Computed values

r2SCAN predicts that a film, in (110) orientation, of HgCa (about 10 Å thick, with Cd for the outermost Hg) has a density of electronic states g(E) within roughly 0.2 eV on either side of the Fermi level of 0.704 states/eV per atom.

rev-vdW-DF2 predicts that the ordered PdSe₀.₅S₁.₅ (1 0 0) surface (#4) (11.5 Å film) has a density of electronic states g(E) within roughly 0.2 eV on either side of the Fermi level of 0.371 states/eV per atom.

HSE06 predicts that the (100) surface of MnCoNi2 (I4/mmm) (3.5 Å film) has a density of electronic states g(E) within roughly 0.2 eV on either side of the Fermi level of 0.182 states/eV per atom, a DOS spin polarization near E_F of 64.35 % and a maximum site-projected spin moment of 4.220 μB.

r2SCAN+rVV10 gives the Ni₅Fe (1 1 0) surface (#123) (6.9 Å film) a density of electronic states g(E) within roughly 0.2 eV on either side of the Fermi level of 1.064 states/eV per atom, a DOS spin polarization near E_F of -69.39 % and a maximum site-projected spin moment of 3.325 μB.